Calculated properties

In2Ga4Te3S3 (space group Cm), free-standing 2D crystal, 2 layers thick | rVV10 | calculated minimum direct energy gap 0.832 eV
Y2FeAl6 (space group Fm-3m) | HSE (remark: doubtful) | average volume per atom 18.7 A^3/atom
Cu2CdSnSeTe3 (space group Cm), P-on-Te substitution (P_Te) (site 2 of 2), 16.7% P-doped | r²SCAN | unit-cell edge length a 8.517 Å | b 8.605 Å | cell length c 7.327 Å | average bond length at the dopant site (4 nearest neighbors) 2.376 Å | volume change per atom -4.538 %
ordered Hg0.6Zn0.4Se0.4Te0.6 (space group Cm) | HSE | calculated VBM–CBM gap 0.47 eV
CaPt3P (space group I4mm), (100)-oriented surface, 6.0 Å slab | GGA-PBEsol | E_surf 1.38 J/m^2
MgZr2Ir3 (space group P4/mmm), Ru substituting for Ir (next to 6 Ir, 4 Mg and 4 Zr), 1 in 12 | HSE | substitution energy E_sub 0.21 eV
La3Pt2Cu4 (space group C2/m), (001)-oriented surface, 8.0 Å slab | r²SCAN | E_surf 1.01 J/m^2
ordered AlP0.5As0.5 (space group I-42d) | GGA-PBEsol | shear sound speed (polycrystalline) 3.724 km/s | θD^el 442.8 K
Li4CuBr5 (space group R3m), Cl-on-Br substitution (Cl_Br) (site 3 of 5), 1 out of 15 | MACE-MPA-0+D3(BJ) (machine-learned potential) | substitution energy E_sub -0.18 eV
Y3GaSe2 (space group Immm), (010)-oriented surface, 14.4 Å slab | HSE | calculated VBM–CBM gap 0.00 eV
FeC6Sn2N6 (space group P-3), free-standing 2D crystal, 1 monolayer | HSE06+D3 (remark: doubtful) | electron effective mass m* 2.79 mₑ
MgLaAu2Zn2 (space group C2/m) | HSE | average volume per atom 20.8 A^3/atom